Computed values

CrMnCoSi in F-43m
functional: DFT (PBEsol)
remark: doubtful
bulk modulus K: 221 GPa

InAlBSb3 in Pmn21
functional: DFT (r2SCAN)
bulk modulus K: 59 GPa

ZnCdMgTe3 in P63mc
functional: PET-OMAD-S (machine-learned potential)
bulk modulus K: 40 GPa

HfZn3 in Pm-3m
functional: PET-OMat-S (machine-learned potential)
bulk modulus K: 99 GPa

InZnPtBa in R3m
functional: hybrid DFT (HSE06)
bulk modulus K: 52 GPa

Zn3Sr2Ge in R-3m
functional: SevenNet-l3i5 (machine-learned potential)
remark: doubtful: it relaxed to a cell whose proportions differ from the given one's by over 8%
bulk modulus K: 36 GPa

NdTeSe2O in P4/nmm
functional: SevenNet-l3i5 (machine-learned potential)
bulk modulus K: 59 GPa

Cu2SrTe2 in I4/mmm
functional: PET-MAD-S 1.6+D3(BJ) (machine-learned potential)
remark: doubtful: the cell is unstable against strain in DFT
bulk modulus K: 54 GPa

SnZr2N in R-3m
functional: hybrid DFT (HSE06)
bulk modulus K: 149 GPa

InAuZr in P-6m2
functional: DFT (PBEsol)
bulk modulus K: 127 GPa

Ru3NbTaTi in P4mm
functional: DFT (PBEsol)
bulk modulus K: 244 GPa

AlAg2Ca2 in Immm
functional: hybrid DFT (HSE06)
bulk modulus K: 47 GPa